1. amorphous InGaZnO₄ (a-InGaZnO₄), Ga atom (bonded to 4 O; 3.92 Å from the defect) at an O vacancy holding one H (charge -1; as H on metal; the missing O was bonded to 1 In and 2 Zn; nearest metals Zn at 1.9 Å, In at 2.2 Å, Zn at 2.4 Å, Ga at 3.0 Å and Zn at 3.5 Å): r²SCAN (remark: not checked against measurements; a learned potential made the glass; metals trap two of the electrons, and in HSE06 such forms are almost never as stable as charge +1; without the cell's charged background, about 0.2 eV higher per unit of positive charge; with the core hole its sign may differ) Ga 1s binding energy shift in the initial-state approximation, relative to the Ga mean in the pristine film 0.14 eV, initial-state contribution to the Ga 1s binding energy shift, referenced to the same atom with no defect present -0.24 eV